When In substituting for Bi (In_Bi) (next to 8 Bi and 4 Ca) in CaLaBi₆ [P4/mmm, #123] (1 out of 24) is calculated with PET-OMat-S (machine-learned potential), the substitutional energy is 0.0 eV.
We ran r²SCAN on In substituting for Sn (In_Sn) in Au₅Ag₅Sn₂ [C2/m, #12] (1 out of 6) and found that its substitutional energy is -0.4 eV.
When Sb substituting for Ni (site 1 of 2) in Ni3GeS4 [I-42m] (1 in 12) is calculated with GGA-PBEsol, the substitutional energy is 1.9 eV.
When vanadium substituting for Mo in MoN [P3m1, #156] (1 out of 18) is calculated with GAM (remark: doubtful: it includes the strain energy of another functional's geometry), the substitutional energy is -1.8 eV.
When Cu substituting for Zn (Cu_Zn) (next to 4 Al and 8 Zn) in Zn₃Al [P4/mmm, #123] (1 out of 24) is calculated with GGA-PBEsol (remark: doubtful), the substitutional energy is -0.3 eV.
We ran DFT-LDA on Al substituting for Ge (Al_Ge) in CuTiGe [I4/mmm, #139] (1 out of 18) (remark: doubtful: it includes the strain energy of another functional's geometry) and found that its substitutional energy is 0.8 eV.
We ran SOGGA on Ca substituting for Pt (Ca_Pt) in fluorite-type PtSn₂ [Fm3̄m, #225] (1 out of 8) (remark: doubtful) and found that its substitutional energy is 2.6 eV.
When Al substituting for Cd (next to 1 Se and 3 Te) in Cd3ZnSeTe3 [Pmm2] (1 in 12) is calculated with HSE (remark: doubtful: it includes the strain energy of another functional's geometry), the substitutional energy is 1.2 eV.
When Ga substituting for Ge (Ga_Ge) in Y₂CdGe₂ [P4/mbm, #127] (1 out of 12) is calculated with GGA-PBEsol, the substitutional energy is 0.4 eV.
When Cd substituting for Nb (8-fold site) in Nb5Si3 [P63/mcm] (1 in 20) is calculated with SCAN+rVV10 (remark: doubtful: it includes the strain energy of another functional's geometry), the substitutional energy is 2.8 eV.
We ran GGA-PBEsol on Fe substituting for Al (Fe_Al) (next to 1 C and 3 N) in Al₈C₃N₄ [R3̄m, #166] (1 out of 24) and found that its substitutional energy is 3.3 eV.
When Si substituting for Ge in orthorhombic MgGeN2 [Pna21] (1 in 8) is calculated with SCAN+rVV10 (remark: doubtful: it includes the strain energy of another functional's geometry), the substitutional energy is -2.5 eV.
When Zr substituting for Ta in TaW4Mo [P21/m] (1 in 4) is calculated with r²SCAN, the substitutional energy is 0.7 eV.
When Pd substituting for Ag (Pd_Ag) (8-fold site) in Mg₃Ag₃Zn₂ [P1̄, #2] (1 out of 12) is calculated with SOGGA11 (remark: doubtful: it includes the strain energy of another functional's geometry), the substitutional energy is -1.0 eV.
We ran AM05 on Se substituting for S (Se_S) (site 1 of 3) in Cu₂GeS₃ [Fdd2, #43] (1 out of 12) (remark: doubtful: it includes the strain energy of another functional's geometry) and found that its substitutional energy is 0.2 eV.
We ran mBEEF on La substituting for Nb (La_Nb) in Nb₂AlC MAX phase [P6₃/mmc, #194] (1 out of 16) (remark: doubtful: it includes the strain energy of another functional's geometry) and found that its substitutional energy is 3.0 eV.